When PtCdSeTe (P4/mmm, No. 123) is calculated with r2SCAN (remark: doubtful), the mean Fermi velocity is 9.929 10⁵ m/s. We ran PET-MAD-S 1.6 (machine-learned potential) on Ta3AlC2 (P63/mmc) (-2% uniaxial strain along [1-100]) and found that its energy relative to the unstrained cell is 3.608 meV/atom and its uniaxial stress, positive in tension is -4.507 GPa. When Si₃CSn₂ (P3m1, No. 156) is calculated with LDA, the bulk modulus is 86 GPa. We ran r2SCAN on Hf₄CN₂ (I4/mmm, No. 139) and found that its density of states within about 0.2 eV of the Fermi level is 0.432 states/eV per atom. When MoGa₄ (Immm, No. 71) (8 GPa) is calculated with PET-OMat-S (machine-learned potential), the volume is 16.4 Å³ per atom. We ran PBEsol on K₂HgO₂ (I4/mmm, No. 139) ([110] axis strained uniaxially by -1%) (remark: without LO-TO splitting) and found that its highest zone-center phonon is 615 cm⁻¹. When Ga2Al2P3As (Cm) is calculated with LDA, the electron effective mass is 0.13 electron masses. We ran PET-OMat-S+D3(BJ) (machine-learned potential) on Mg₆ZnS₇ (R3̄m, No. 166) (under biaxial strain of -0.75% in the (0001) plane) and found that its volume is 16.8 Å³ per atom.